Computed values

4H-SiC (P6$_3$mc), B$_{C}$-P$_{C}$ associate, most stable geometry for each charge state by DFT-r2SCAN (remark: not checked against measurements) => relaxation volume in charge state 0 16.9 Å³, dE_f/dε for biaxial strain in the (001) plane, tension positive, q = 0 -442 meV/%, dE_f/dε for uniaxial stress ∥ [100] (ε > 0 in tension, q = 0, min. over orientations) -180 meV/%, strain derivative of the defect formation energy for uniaxial stress along [100] (tensile strain positive), charge state 0, maximum over defect orientations -176 meV/%
monoclinic ZrO$_2$ (P2$_1$/c), Cl$_{O}$ center, most stable geometry for each charge state by DD-r2SCAN (remark: not checked against measurements) => ΔV$_{rel}$ (q = +1, E$_F$ = E$_V$) 1.0 Å³, relaxation volume in charge state +1 with the Fermi level at the conduction band minimum 1.3 Å³, formation energy shift per percent of tensile biaxial (001) strain, q = +1, at E$_F$ = E$_V$ -216 meV/%, formation energy change per unit tensile strain under [100] uniaxial stress, q = +1, E$_F$ at the valence band maximum 45 meV/%
diamond (C), Ge$_{C}$-O$_{C}$ associate, most stable geometry for each charge state by DFT-HSE06 => relaxation volume in charge state 0 12.3 Å³, minimum dE_f/dε over defect orientations for biaxial tensile strain in the (001) plane, charge state 0 -783 meV/%, largest (most positive or least negative) strain derivative of the formation energy among defect orientations, (001) biaxial tension, q = 0 -338 meV/%, dE_f/dε for uniaxial stress ∥ [110] (ε > 0 in tension, q = 0, min. over orientations) -495 meV/%, strain derivative of the defect formation energy for uniaxial stress along [110] (tensile strain positive), charge state 0, maximum over defect orientations -76 meV/%
HfAl (Cmcm), Cl$_{i}$ center by DFT-r2SCAN => relaxation volume in a 192-site supercell 16.5 Å³, distance from the point-defect atom to the closest hafnium atom 2.40 Å
hexagonal La$_2$O$_3$, Cr$_{La}$ center, most stable geometry for each charge state by DFT-HSE06 (remark: not checked against measurements) => relaxation volume in charge state 0 -3.1 Å³
Al$_8$Mo$_3$ (C2/m), Mo$_{i}$ center, one Al displaced off-site, unit-cell angle β = 101° by DFT-r2SCAN => relaxation volume in a 220-site supercell 25.8 Å³, distance from the point-defect atom to the closest molybdenum atom 2.59 Å
α-quartz SiO$_2$ (P3$_2$21), B$_{Si}$-H$_{i}$ associate, most stable geometry for each charge state by DFT-HSE06 (remark: not checked against measurements) => relaxation volume in charge state 0 -5.1 Å³, dE_f/dε for biaxial strain in the (001) plane, tension positive, q = 0 18 meV/%, dE_f/dε for uniaxial stress ∥ [100] (ε > 0 in tension, q = 0, min. over orientations) -15 meV/%, strain derivative of the defect formation energy for uniaxial stress along [100] (tensile strain positive), charge state 0, maximum over defect orientations 41 meV/%
beta-Ga2O3 (C2/m), Be on Ga's site next to a vacancy of Ga, in the lowest form on its migration path by DFT-HSE06 (remark: the pair may not be bound; a rival form or path lies close; not checked against measurements) => ΔV$_{rel}$ (q = -4, E$_F$ = E$_V$) -1.4 Å³, relaxation volume in charge state -4 with the Fermi level at the conduction band minimum -31.0 Å³
Ni$_3$Si (Pm$\bar{3}$m), V_Si–C complex, C at a site neighboring 4 Ni by DFT-r2SCAN (remark: rough, from a coarse k-mesh) => Ω$_{rel}$ 0.8 Å³
hcp Ru (P6$_3$/mmc), F$_{i}$ center, in the energetically most favorable arrangement on its migration route by DFT-PBEsol (remark: this method missed its lab check) => Ω$_{rel}$ 13.0 Å³
face-centered cubic Al, Zn$_{Al}$-V$_{Al}$ associate, in the energetically most favorable arrangement on its migration route by DFT-PBEsol (remark: a rival form or path lies close; this method missed its lab check) => Ω$_{rel}$ -6.8 Å³
baddeleyite-type HfO$_2$, F$_{O}$-V$_{O}$ associate, most stable geometry for each charge state by DFT-r2SCAN (remark: the pair may not be bound; not checked against measurements) => ΔV$_{rel}$ (q = +3, E$_F$ = E$_V$) 0.1 Å³, relaxation volume in charge state +3 with the Fermi level at the conduction band minimum 2.7 Å³, formation energy shift per percent of tensile biaxial (001) strain, q = +3, at E$_F$ = E$_V$ 21 meV/%, formation energy change per unit tensile strain under [100] uniaxial stress, q = +3, E$_F$ at the valence band maximum 84 meV/%